Compound, Symmetry, System, Theory, Remark, Result
wz-Ga₀.₇₅Sc₀.₂₅N with a cation-site B concentration of 8.33%, -, "stress-free, one quasi-random Ga32Sc12B4N48 cell", r²SCAN+rVV10, not checked against measurements, "ε11^S (static, ⊥ c) 11.09; ε∥(0) for E ∥ c at fixed strain 12.68"
rutile TiO₂, P4₂/mnm, "Fe_{Ti} defect, charge +2, spin 2, about Cs symmetry, nucleus: O with 3 Ti at 1.94 to 1.98 Å, 4.14 Å from the atom with the most spin, mean of 2 alike", HSE, -, Np↑ − Np↓ in the atom's PAW sphere 0.015 electrons
dissociation of adsorbed CH₃NH₂ into CH₂NH₂* and H* on Al-terminated Al₃Ti(110), -, -, optB88-vdW//rev-vdW-DF2, not checked against measurements, ΔE_rxn (species adsorbed separately) 0.36 eV
"Cu₂O(100) with a bridging OH density of 5.6 nm⁻², as a model of the native oxide on Cu", -, "reaction AlMe2(OiPr) → AlMe(OiPr)* + Me* (AlMe2(OiPr) = isopropoxodimethylaluminium), 1.43 nm² cell", r²SCAN+rVV10, -, Al–O separation at the saddle point for the bond that forms 1.75 angstrom; C–Cu separation at the saddle point for the bond that forms 1.91 angstrom; Al–C separation at the saddle point for the bond that breaks 2.65 angstrom; lower limit on the imaginary-mode wavenumber at the TS 157 cm-1
N2H4* on Mo(111), -, -, r²SCAN+rVV10//rev-vdW-DF2, the same calculation in rev-vdW-DF2 missed its lab check on binding energies, "ΔG of adsorption at 200 °C and a pressure of 10 Pa, harmonic adsorbate model -0.35 eV; ΔG of adsorption at 300 °C and a pressure of 10 Pa, harmonic adsorbate model -0.10 eV; ΔG of adsorption at 400 °C and a pressure of 10 Pa, harmonic adsorbate model 0.15 eV"
cluster of 4 copper atoms on the (101) face of α-cristobalite SiO₂ bearing 4.9 NH₂ groups per square nanometer, -, unreacted with the surface, GGA-PBEsol, "the same calculation in r2SCAN+rVV10 missed its lab check; may include a change of the surface itself; the surface is metastable, as it has a lower form; the flat form isn't level", energy of the heaped or upright form less the flat-lying form 0.14 eV
W, Im3̄m, "randomly distributed H interstitials, 6.0 per 100 lattice sites", r²SCAN on PBEsol geometries, -, Fermi-level DOS per atom 0.44 states/(eV atom)
wz-Al₀.₇₅Sc₀.₂₅N with a cation-site La concentration of 2.08%, -, "stress-free, one quasi-random Al35Sc12LaN48 cell", r²SCAN, the same calculation in r2SCAN+rVV10 missed its lab check, "ε∞,⊥ 4.91; optical dielectric constant along the c-axis 5.08"
Bi adsorbed on free-standing monolayer 1T-SnS₂, -, -, r²SCAN+rVV10 + spin-orbit coupling, "a shallow level, mostly set by the cell's size; depends on the cell's size; such values missed their lab check", (+1/0) CTL above the VBM 1.53 eV; (+1/0) CTL below the CBM 0.43 eV; vacuum-referenced (+1/0) charge transition level -5.58 eV
alpha-Al₂O₃, -, "P_{Al} defect, net spin 0 μB at charge +2 and 1 μB at charge +1", HSE, one charge is never the lowest (negative U); such values missed their lab check, "energy released on relaxing charge state +2 from the equilibrium geometry of charge state +1 to its own 2.80 eV; S (q = +2, from the q = +1 geometry) 43; effective phonon frequency ħΩ for charge state +2 in the +2/+1 configuration coordinate diagram 61 meV; effective phonon frequency ħΩ for charge state +1 in the +2/+1 configuration coordinate diagram 45 meV; emission linewidth at 0 K for hole capture by the +1 charge state 0.78 eV"
bare TiN(100), -, "reaction SiMe(NMe2)3 → C7H20N3Si* + H* (by C-H scission, on the surface's metal atoms; SiMe(NMe2)3 = tris(dimethylamino)(methyl)silane), 1.16 nm² cell, gas at 10 Pa", transition-state theory on r²SCAN+rVV10, this method missed its lab check on sticking probabilities; assumes that the H is carried off, "log10 of the site-normalised net rate (s⁻¹) at 150 °C, parallel reactions not considered -7.9; log10 of the site-normalised net rate (s⁻¹) at 250 °C, parallel reactions not considered -7.3; log10 of the site-normalised net rate (s⁻¹) at 350 °C, parallel reactions not considered -6.8; log10 of the site-normalised net rate (s⁻¹) at 450 °C, parallel reactions not considered -6.5"
c-[CH(SiCl₃)CHCHCHCH] adsorbed on TaSi₂(101̄2) with Si termination, -, -, rev-vdW-DF2, this method missed its lab check, "adsorption energy (negative values indicate binding) -1.30 eV; formation energy (gas-phase reference states: HCl, SiH₄, CH₄, H₂) 2.14 eV"
"HfO₂ (polar orthorhombic, Pca2_1) co-doped with La on 6.25% and Si on 3.12% of cation sites, with charge-compensating vacancies on 1.56% of the O sublattice", -, "stress-free, one quasi-random Hf29La2SiO63 cell, single domain, axis 1 the long one and 3 along the polarization as counted from fluorite", GGA-PBEsol, not checked against measurements; a more distorted form of the stress-free polar phase is lower, C11 327 GPa; C22 364 GPa; C33 365 GPa; C23 131 GPa; C13 119 GPa; C12 137 GPa
Cl-terminated Si(001)-(2×1), -, "reaction P(SiH3)3(g) + Cl* → P(SiH3)2* + SiH3Cl(g) (exchange with a surface group; the two bonds swap partners) at a surface Ge atom next to Si, 2.36 nm² cell", r²SCAN+rVV10, -, product-state bond length of the newly formed P–Ge bond 2.34 angstrom
an adatom of Mo on free-standing monolayer phosphorene, -, -, rev-vdW-DF2, -, favored charge state with the Fermi energy at the gap centre 0.00 e
am-In₂O₃, -, "O atom (bonded to 4 In; 3.27 Å from the defect) at an O vacancy (charge +2; the missing O was bonded to 3 In; nearest metals In at 2.1 Å, In at 2.5 Å, In at 3.3 Å, In at 3.4 Å and In at 3.5 Å)", r²SCAN, "not checked against measurements; a learned potential made the glass; includes a lasting rearrangement of the glass; without the cell's charged background, about 0.2 eV higher per unit of positive charge; with the core hole its sign may differ", "O 1s binding energy shift without final-state effects, relative to the O average in the defect-free film -0.29 eV; initial-state O 1s core-level shift (CLS) from the same atom's binding energy in the pristine structure -0.25 eV"
unsupported (011) nanosheet comprising 8 cationic layers of orthorhombic Pbcn-Hf₀.₅Zr₀.₅O₂, -, "indexed on a 4.9 × 5.7 × 5.2 Å cell, Hf and Zr in alternate planes, bare", HSE06 on r²SCAN+rVV10 geometries, not checked against measurements, surface formation energy (mean of both faces) 1.6 J m-2; relative energy ΔE referenced to monoclinic P21/c bulk 560.5 meV per cation; ΔE_bulk of the parent phase relative to the m-phase (P21/c) 84.1 meV per cation; magnitude of the vacuum potential step across the slab 0.29 eV
Ru(dmbd)(CO) adsorbed on Ru(10-15), -, "dmbd: 2,3-dimethylbutadiene", RPBE//rev-vdW-DF2, the same calculation in rev-vdW-DF2 missed its lab check, "formation energy (reference phases: Ru(s), CH₄(g), H₂O(g), H₂(g)) 6.74 eV"
isolated system of one neutral chlorine atom and one neutral selenium atom, -, "lowest electronic state found, spin-unrestricted", scalar-relativistic Hartree-Fock, unlike r2SCAN's, net number of unpaired spins at a separation of 0.3 Å 1
amorphous InGaZnO₄ with one O atom replaced by N, -, "at an O site originally bonded to In at 2.05 Å, In at 2.06 Å, In at 2.12 Å, Fermi level at the conduction band minimum, against ½N2 and ½O2", r²SCAN, "a learned potential made the glass; not checked against measurements, and a related check on crystals missed; one site in one model; includes a lasting rearrangement of the glass", energy required to form the defect in charge state +1 5.78 eV
symmetric Σ59 [112̄] (71̄3) tilt grain boundary of fcc-Au, -, -, r²SCAN, this method missed its lab check; a lower structure may exist, EGB 0.437 J m-2; V_exc/A 0.35 angstrom
beta-Si3N4, P63/m, "N on Si's site, charge +2, spin 1/2, about Cs symmetry, nucleus: Si with 4 N at 1.73 to 1.75 Å, 3.35 Å from the atom with the most spin, mean of 2 alike", PBEsol on HSE06 geometries, -, site spin magnetisation (Voronoi-cell integration) 0.002 electrons
Si(110):F (1 F per top Si), -, "etch step (*Si)SiF3 + HF(g) → *SiH + SiF4(g) (HF breaking the last Si-Si back bond; once the site has reacted with 2 F2), 1.25 nm² cell", transition-state theory on HSE06-D3(BJ)//r²SCAN+rVV10 with a CCSD(T) cluster correction, r2SCAN+rVV10 missed its lab check on barriers; a higher saddle may lie on the way; a lower path may exist, log10 of the rate of passage through the TS in s⁻¹ per free site from the gas-phase reactant at 1 Torr and 25 °C -28.7; log10 of the rate of passage through the TS in s⁻¹ per free site from the gas-phase reactant at 1 Torr and 250 °C -15.4; log10 of the rate of passage through the TS in s⁻¹ per free site from the gas-phase reactant at 1 Torr and 600 °C -8.2; log10 of the rate constant in s⁻¹ for passage from the adsorbed state through the TS at 25 °C -21.9
amorphous In-Ga-Zn oxide (In:Ga:Zn = 1:2:1), -, "Zn atom (bonded to 3 O and 1 H; to 4 O without the defect; 1.92 Å from the defect) at an O vacancy holding two H (charge 0; as two H on metals; the missing O was bonded to 1 In, 2 Ga and 1 Zn; nearest metals Zn at 1.9 Å, Ga at 2.0 Å, In at 2.2 Å, Ga at 3.0 Å and Ga at 3.2 Å)", LAK on r²SCAN geometries, such values missed their lab check; a learned potential made the glass; includes a lasting rearrangement of the glass, ⁶⁷Zn quadrupole coupling constant (C_Q) 30.2 MHz